First-principles data

DFT (r2SCAN) run on Al [Fm-3m, No. 225], freestanding 1.2 nm (100) film, 6-atomic-layer-thick film finished: separation of atomic planes 1 and 2 from the top after relaxation = 2.012 angstrom, separation of atomic planes 2 and 3 from the top after relaxation = 1.992 angstrom, separation of atomic planes 3 and 4 from the top after relaxation = 1.980 angstrom
transition-state theory on rev-vdW-DF2//r2SCAN+rVV10 run on bare Mo(110), tetrakis(dimethylamido)molybdenum adsorbed on a full inhibitor layer of bis(dimethylamino)dimethylsilane (bound by SiMe2(NMe2)2 → SiC6H17N2* + ½ H2; 2.0 per nm²), less one molecule per cell,, 1.54 nm² cell (remark: not checked against measurements; the inhibitors move aside, over an unknown barrier; with estimated vibrations) finished: k_B T² d ln k_des/dT for molecular desorption at 250 °C = 1.43 eV, lg(k_des/s⁻¹), molecular desorption, T = 150 °C = 5.2, lg(k_des/s⁻¹), molecular desorption, T = 250 °C = 8.5, lg(k_des/s⁻¹), molecular desorption, T = 350 °C = 10.7
r2SCAN-D4//ωB97X-D3(BJ) run on the gas-phase dissociative ionization e⁻ + AlH(OH2) → Al(OH2)⁺ + H + 2 e⁻ (remark: not checked against measurements; a structure keeps a stray imaginary mode) finished: thermodynamic threshold (T = 0 K) = 8.23 eV
r2SCAN on r2SCAN+rVV10 geometries run on surface-hydroxylated m-HfO2(-111) (2.3 OH_t and 2.3 OH_br per nm²), surface Hf atom (bonded to 7 O; 1.9 Å below the adsorbate-free surface's top heavy atom) beside reacted F2 (split into 2 × F (on Hf)), adsorbed at an areal density of 0.76/nm² (remark: other products may be lower) finished: ground-state Bader charge of Hf = 2.63 e, final-state Bader charge of Hf, including the core-hole charge = 2.79 e
B2GP-PLYP-D3(BJ)//ωB97X-D3(BJ) run on gas-phase dissociative ionization e⁻ + AlMe2(acac) → AlMe(acac)⁺ + CH3 + 2 e⁻, acac: acetylacetonato (remark: not checked against measurements) finished: thermodynamic threshold (T = 0 K) = 8.54 eV
PBE0-D3(BJ) run on gaseous Ba(tfac)2, tfac: trifluoroacetylacetonato finished: shortest Ba-O bond in the coordination sphere of the central atom = 2.535 angstrom, longest Ba–O distance from central atom to ligand = 2.554 angstrom, IAO atomic charge at the Ba center = 1.89 e, net Bader charge on the Ba center = 1.73 e
r2SCAN+rVV10//rev-vdW-DF2 run on solid Ir(acac)3, molecular crystal, space group P21/c, 4 formula units per primitive cell, hypothetical packing copied from the Cr analogue (remark: the same calculation in rev-vdW-DF2 missed its lab check on differences between like compounds; melting and decomposition are ignored) finished: common logarithm of the equilibrium vapor pressure in Pa at 25 °C = -7.1, common logarithm of the equilibrium vapor pressure in Pa at 125 °C = -0.6, common logarithm of the equilibrium vapor pressure in Pa at 175 °C = 1.6, common logarithm of the equilibrium vapor pressure in Pa at 225 °C = 3.3, sublimation temperature T_sub at a vapour pressure of 1 mmHg = 463 K
ωB97M-V//ωB97X-D3(BJ) run on gaseous Mo(N(CH3)2)3(CH3O) finished: singlet–triplet splitting E(T) − E(S) = 35.0 kJ mol⁻¹